Q: What does HSE give for monoclinic Ni3Co3FeMn (C2/m, no. 12)?
A: The net magnetization is 1.9 Bohr magnetons per atom.

Task: estimate the r2SCAN+D3(BJ)-ATM result for a (101)-oriented surface of tetragonal Ga5VTi4 (P4/mmm, no. 123) (thickness t = 8.1 Å) (remark: doubtful).
Answer: net magnetization 0.3 Bohr magnetons per atom

Q: What does optPBE-vdW give for Rh_Sc in B1 scandium nitride (1/27 substitution) (remark: doubtful: it includes the strain energy of another functional's geometry)?
A: The energy of substitution is 4.7 eV.

Q: What does GGA-PBEsol give for the (11-20) surface of Zr2NiAsP (P63/mmc) (3.8 Å film)?
A: The work function φ is 4.2 eV.